First-principles data

* triclinic YZr$_{4}$O$_{9}$ (space group P1, No. 1): r2SCAN rms vibrational amplitude of Y in the a direction at 298 K 0.062 Å, root-mean-square displacement of yttrium atoms along b at 298 K 0.070 Å, 298 K rms displacement ⟨u_c²⟩^(1/2) of yttrium atoms 0.059 Å, rms vibrational amplitude of Zr in the a direction at 298 K 0.061 Å, root-mean-square displacement of zirconium atoms along b at 298 K 0.061 Å, 298 K rms displacement ⟨u_c²⟩^(1/2) of zirconium atoms 0.060 Å
* triclinic Cu$_{2}$InAlSeS$_{3}$ (space group P1, No. 1): r2SCAN rms vibrational amplitude of S in the a direction at 298 K 0.094 Å, root-mean-square displacement of sulfur atoms along b at 298 K 0.095 Å, 298 K rms displacement ⟨u_c²⟩^(1/2) of sulfur atoms 0.096 Å
* monoclinic SrLaO$_{2}$(O$_{2}$) (space group Cm, No. 8): r2SCAN rms vibrational amplitude of Sr in the a direction at 298 K 0.087 Å, root-mean-square displacement of strontium atoms along b at 298 K 0.091 Å, 298 K rms displacement ⟨u_c²⟩^(1/2) of strontium atoms 0.091 Å, rms vibrational amplitude of La in the a direction at 298 K 0.076 Å, root-mean-square displacement of lanthanum atoms along b at 298 K 0.079 Å, 298 K rms displacement ⟨u_c²⟩^(1/2) of lanthanum atoms 0.086 Å
* triclinic ZnInGaSeS$_{3}$ (space group P1, No. 1): r2SCAN rms vibrational amplitude of S in the a direction at 298 K 0.104 Å, root-mean-square displacement of sulfur atoms along b at 298 K 0.105 Å, 298 K rms displacement ⟨u_c²⟩^(1/2) of sulfur atoms 0.100 Å
* monoclinic Cu$_{2}$ZnSiSeS$_{3}$ (space group Cm, No. 8): r2SCAN rms vibrational amplitude of Cu in the a direction at 298 K 0.116 Å, root-mean-square displacement of copper atoms along b at 298 K 0.124 Å, 298 K rms displacement ⟨u_c²⟩^(1/2) of copper atoms 0.115 Å, rms vibrational amplitude of Zn in the a direction at 298 K 0.103 Å, root-mean-square displacement of zinc atoms along b at 298 K 0.105 Å, 298 K rms displacement ⟨u_c²⟩^(1/2) of zinc atoms 0.108 Å
* rhombohedral BiFe$_{2}$InO$_{6}$ (space group R3, No. 146): r2SCAN+U 298 K rms displacement ⟨u_c²⟩^(1/2) of oxygen atoms 0.084 Å, O RMS displacement ⊥ c at 298 K 0.078 Å
* orthorhombic SmBS$_{3}$ (space group Pna2$_{1}$, No. 33): r2SCAN rms vibrational amplitude of S in the a direction at 298 K 0.109 Å, root-mean-square displacement of sulfur atoms along b at 298 K 0.114 Å, 298 K rms displacement ⟨u_c²⟩^(1/2) of sulfur atoms 0.095 Å
* ZnVO3F (space group P21/m): r2SCAN rms vibrational amplitude of O in the a direction at 298 K 0.095 Å, root-mean-square displacement of oxygen atoms along b at 298 K 0.097 Å, 298 K rms displacement ⟨u_c²⟩^(1/2) of oxygen atoms 0.086 Å, rms vibrational amplitude of F in the a direction at 298 K 0.084 Å, root-mean-square displacement of fluorine atoms along b at 298 K 0.095 Å, 298 K rms displacement ⟨u_c²⟩^(1/2) of fluorine atoms 0.111 Å
* orthorhombic MgZnTe$_{2}$ (space group Pmn2$_{1}$, No. 31): r2SCAN+rVV10 rms vibrational amplitude of Te in the a direction at 298 K 0.120 Å, root-mean-square displacement of tellurium atoms along b at 298 K 0.116 Å
* triclinic Y$_{3}$AuS$_{6}$ (space group P$\bar{1}$, No. 2): r2SCAN rms vibrational amplitude of S in the a direction at 298 K 0.101 Å, root-mean-square displacement of sulfur atoms along b at 298 K 0.089 Å, 298 K rms displacement ⟨u_c²⟩^(1/2) of sulfur atoms 0.093 Å
* triclinic NiGa$_{2}$Te$_{4}$ (space group P1, No. 1): r2SCAN+rVV10 rms vibrational amplitude of Ni in the a direction at 298 K 0.118 Å, root-mean-square displacement of nickel atoms along b at 298 K 0.122 Å, 298 K rms displacement ⟨u_c²⟩^(1/2) of nickel atoms 0.114 Å, rms vibrational amplitude of Ga in the a direction at 298 K 0.120 Å, root-mean-square displacement of gallium atoms along b at 298 K 0.118 Å, 298 K rms displacement ⟨u_c²⟩^(1/2) of gallium atoms 0.115 Å
* triclinic TiV$_{3}$O$_{8}$ (space group P1, No. 1): r2SCAN+U rms vibrational amplitude of O in the a direction at 298 K 0.084 Å, root-mean-square displacement of oxygen atoms along b at 298 K 0.081 Å, 298 K rms displacement ⟨u_c²⟩^(1/2) of oxygen atoms 0.080 Å
* orthorhombic BiMnS$_{2}$Cl (space group Pnma, No. 62): r2SCAN rms vibrational amplitude of S in the a direction at 298 K 0.095 Å, root-mean-square displacement of sulfur atoms along b at 298 K 0.096 Å, 298 K rms displacement ⟨u_c²⟩^(1/2) of sulfur atoms 0.104 Å, rms vibrational amplitude of Cl in the a direction at 298 K 0.135 Å, root-mean-square displacement of chlorine atoms along b at 298 K 0.115 Å, 298 K rms displacement ⟨u_c²⟩^(1/2) of chlorine atoms 0.117 Å
* BaAg2GeTe3Se (space group P1): r2SCAN+rVV10 rms vibrational amplitude of Ge in the a direction at 298 K 0.122 Å, root-mean-square displacement of germanium atoms along b at 298 K 0.116 Å, 298 K rms displacement ⟨u_c²⟩^(1/2) of germanium atoms 0.123 Å, rms vibrational amplitude of Te in the a direction at 298 K 0.137 Å, root-mean-square displacement of tellurium atoms along b at 298 K 0.137 Å, 298 K rms displacement ⟨u_c²⟩^(1/2) of tellurium atoms 0.134 Å
* rhombohedral Ca$_{2}$BiSbO$_{6}$ (space group R3, No. 146): r2SCAN 298 K rms displacement ⟨u_c²⟩^(1/2) of calcium atoms 0.091 Å, Ca RMS displacement ⊥ c at 298 K 0.081 Å, 298 K rms displacement ⟨u_c²⟩^(1/2) of bismuth atoms 0.075 Å, Bi RMS displacement ⊥ c at 298 K 0.076 Å, 298 K rms displacement ⟨u_c²⟩^(1/2) of antimony atoms 0.065 Å, Sb RMS displacement ⊥ c at 298 K 0.060 Å
* triclinic ZnGa$_{2}$SeS$_{3}$ (space group P1, No. 1): r2SCAN rms vibrational amplitude of Zn in the a direction at 298 K 0.105 Å, root-mean-square displacement of zinc atoms along b at 298 K 0.103 Å, 298 K rms displacement ⟨u_c²⟩^(1/2) of zinc atoms 0.107 Å, rms vibrational amplitude of Ga in the a direction at 298 K 0.097 Å, root-mean-square displacement of gallium atoms along b at 298 K 0.097 Å, 298 K rms displacement ⟨u_c²⟩^(1/2) of gallium atoms 0.092 Å
* orthorhombic Cu$_{2}$ZnSiSe$_{2}$S$_{2}$ (space group Fmm2, No. 42): r2SCAN rms vibrational amplitude of S in the a direction at 298 K 0.087 Å, root-mean-square displacement of sulfur atoms along b at 298 K 0.094 Å, 298 K rms displacement ⟨u_c²⟩^(1/2) of sulfur atoms 0.090 Å
* Cu2HgSnSeS3 (space group Cm): r2SCAN rms vibrational amplitude of Cu in the a direction at 298 K 0.132 Å, root-mean-square displacement of copper atoms along b at 298 K 0.138 Å, 298 K rms displacement ⟨u_c²⟩^(1/2) of copper atoms 0.137 Å, rms vibrational amplitude of Hg in the a direction at 298 K 0.146 Å, root-mean-square displacement of mercury atoms along b at 298 K 0.154 Å, 298 K rms displacement ⟨u_c²⟩^(1/2) of mercury atoms 0.143 Å
* Ag2Ga2TeSe3 (space group C2): r2SCAN+rVV10 rms vibrational amplitude of Te in the a direction at 298 K 0.156 Å, root-mean-square displacement of tellurium atoms along b at 298 K 0.119 Å, 298 K rms displacement ⟨u_c²⟩^(1/2) of tellurium atoms 0.127 Å, rms vibrational amplitude of Se in the a direction at 298 K 0.126 Å, root-mean-square displacement of selenium atoms along b at 298 K 0.123 Å, 298 K rms displacement ⟨u_c²⟩^(1/2) of selenium atoms 0.122 Å
* rhombohedral BiI$_{3}$: r2SCAN+rVV10 Bi RMS displacement ⊥ c at 298 K 0.143 Å, I RMS displacement ⊥ c at 298 K 0.166 Å
* MnV(PO4)2F2 (space group P-1): r2SCAN+U rms vibrational amplitude of P in the a direction at 298 K 0.071 Å, root-mean-square displacement of phosphorus atoms along b at 298 K 0.066 Å, 298 K rms displacement ⟨u_c²⟩^(1/2) of phosphorus atoms 0.069 Å, rms vibrational amplitude of O in the a direction at 298 K 0.090 Å, root-mean-square displacement of oxygen atoms along b at 298 K 0.090 Å, 298 K rms displacement ⟨u_c²⟩^(1/2) of oxygen atoms 0.095 Å
* CdI2-type NiO$_{2}$: r2SCAN+U+rVV10 298 K rms displacement ⟨u_c²⟩^(1/2) of nickel atoms 0.088 Å, Ni RMS displacement ⊥ c at 298 K 0.050 Å, 298 K rms displacement ⟨u_c²⟩^(1/2) of oxygen atoms 0.093 Å, O RMS displacement ⊥ c at 298 K 0.066 Å
* monoclinic Cu$_{2}$HgSiTe$_{2}$S$_{2}$ (space group C2, No. 5): r2SCAN rms vibrational amplitude of Si in the a direction at 298 K 0.090 Å, root-mean-square displacement of silicon atoms along b at 298 K 0.092 Å, 298 K rms displacement ⟨u_c²⟩^(1/2) of silicon atoms 0.093 Å, rms vibrational amplitude of Te in the a direction at 298 K 0.105 Å, root-mean-square displacement of tellurium atoms along b at 298 K 0.100 Å, 298 K rms displacement ⟨u_c²⟩^(1/2) of tellurium atoms 0.101 Å
* MgPSeS2 (space group C2/m): r2SCAN+rVV10 rms vibrational amplitude of Se in the a direction at 298 K 0.089 Å, root-mean-square displacement of selenium atoms along b at 298 K 0.110 Å, 298 K rms displacement ⟨u_c²⟩^(1/2) of selenium atoms 0.110 Å, rms vibrational amplitude of S in the a direction at 298 K 0.104 Å, root-mean-square displacement of sulfur atoms along b at 298 K 0.094 Å, 298 K rms displacement ⟨u_c²⟩^(1/2) of sulfur atoms 0.121 Å
* BaAg2ZrS4 (space group I222): r2SCAN+rVV10 rms vibrational amplitude of Ag in the a direction at 298 K 0.165 Å, root-mean-square displacement of silver atoms along b at 298 K 0.167 Å, 298 K rms displacement ⟨u_c²⟩^(1/2) of silver atoms 0.181 Å, rms vibrational amplitude of Ba in the a direction at 298 K 0.137 Å, root-mean-square displacement of barium atoms along b at 298 K 0.122 Å, 298 K rms displacement ⟨u_c²⟩^(1/2) of barium atoms 0.111 Å
* orthorhombic Mg$_{4}$Te$_{3}$S (space group Pmm2, No. 25): r2SCAN+rVV10 rms vibrational amplitude of Mg in the a direction at 298 K 0.135 Å, root-mean-square displacement of magnesium atoms along b at 298 K 0.131 Å, 298 K rms displacement ⟨u_c²⟩^(1/2) of magnesium atoms 0.141 Å, rms vibrational amplitude of Te in the a direction at 298 K 0.128 Å, root-mean-square displacement of tellurium atoms along b at 298 K 0.122 Å, 298 K rms displacement ⟨u_c²⟩^(1/2) of tellurium atoms 0.132 Å
* monoclinic LiAlAs$_{2}$O$_{7}$ (space group C2, No. 5): r2SCAN rms vibrational amplitude of Li in the a direction at 298 K 0.176 Å, root-mean-square displacement of lithium atoms along b at 298 K 0.099 Å, 298 K rms displacement ⟨u_c²⟩^(1/2) of lithium atoms 0.200 Å, rms vibrational amplitude of Al in the a direction at 298 K 0.071 Å, root-mean-square displacement of aluminum atoms along b at 298 K 0.064 Å, 298 K rms displacement ⟨u_c²⟩^(1/2) of aluminum atoms 0.065 Å
* LiTaTeO6 (space group R3): r2SCAN 298 K rms displacement ⟨u_c²⟩^(1/2) of oxygen atoms 0.078 Å, O RMS displacement ⊥ c at 298 K 0.074 Å
* triclinic CuCdCl$_{4}$·4H$_{2}$O (space group P$\bar{1}$, No. 2): r2SCAN+rVV10 rms vibrational amplitude of O in the a direction at 298 K 0.178 Å, root-mean-square displacement of oxygen atoms along b at 298 K 0.149 Å, 298 K rms displacement ⟨u_c²⟩^(1/2) of oxygen atoms 0.153 Å, rms vibrational amplitude of H in the a direction at 298 K 0.235 Å, root-mean-square displacement of hydrogen atoms along b at 298 K 0.215 Å, 298 K rms displacement ⟨u_c²⟩^(1/2) of hydrogen atoms 0.231 Å
* Mn3FeO8 (space group P63mc): r2SCAN+U 298 K rms displacement ⟨u_c²⟩^(1/2) of manganese atoms 0.064 Å, Mn RMS displacement ⊥ c at 298 K 0.053 Å, 298 K rms displacement ⟨u_c²⟩^(1/2) of iron atoms 0.058 Å, Fe RMS displacement ⊥ c at 298 K 0.063 Å, 298 K rms displacement ⟨u_c²⟩^(1/2) of oxygen atoms 0.073 Å, O RMS displacement ⊥ c at 298 K 0.067 Å
* monoclinic CuBS$_{2}$ (space group P2$_{1}$, No. 4): r2SCAN rms vibrational amplitude of S in the a direction at 298 K 0.106 Å, root-mean-square displacement of sulfur atoms along b at 298 K 0.093 Å, 298 K rms displacement ⟨u_c²⟩^(1/2) of sulfur atoms 0.082 Å
* gamma-MnO(OH) (space group P21/c): r2SCAN+U rms vibrational amplitude of Mn in the a direction at 298 K 0.065 Å, root-mean-square displacement of manganese atoms along b at 298 K 0.075 Å, 298 K rms displacement ⟨u_c²⟩^(1/2) of manganese atoms 0.064 Å, rms vibrational amplitude of O in the a direction at 298 K 0.073 Å, root-mean-square displacement of oxygen atoms along b at 298 K 0.082 Å, 298 K rms displacement ⟨u_c²⟩^(1/2) of oxygen atoms 0.073 Å